r²SCAN on HSE06 geometries predicts that the V_O-Zr_Y complex in cubic Y₂O₃ (space group #206) (charge 0, spin 1/2, on the Y site with 6 O at a mean 2.28 Å, about C1 symmetry, nucleus: Y with 5 O at 2.22 to 2.35 Å, 3.76 Å from the atom with the most spin) (remark: the isotropic part lacks core polarization) has an A_iso(⁸⁹Y) of -17.5 MHz and an A_dip(⁸⁹Y) (A∥ = A_iso + 2A_dip) of -2.07 MHz.